* adsorbate-free Ru (0001) facet, surface Ru atom (bonded to H and 9 Ru; level with the adsorbate-free surface's top heavy atom; one of 2 alike) beside reacted SiH2(NEt2)2 (split into C8H20N2Si (on Ru) and 2 × H (on Ru)), coverage 0.63 per nm²: RPBE ΔSCF on r²SCAN+rVV10 geometries (remark: its lab check passed, but had no case like this; other products may be lower) Ru 3d5/2 binding energy (referenced to the Fermi level, calibrated to one measured line) 279.63 eV, Ru 3d5/2 relative binding energy (substrate line set to zero) -0.36 eV
* bare RuAl(110) surface, surface Ru atom (bonded to 6 Al and 4 Ru, and to C and Al of the adsorbate; 0.2 Å above the adsorbate-free surface's top heavy atom) beside reacted AlMe2Cl (split into C2H6Al (on Ru) and Cl (on Al and Ru)), coverage 1.00 per nm²: RPBE ΔSCF on r²SCAN+rVV10 geometries (remark: its lab check passed, but had no case like this; its calibration, in a metal, may not carry over; other products may be lower) Ru 3d5/2 binding energy (referenced to the Fermi level, calibrated to one measured line) 278.93 eV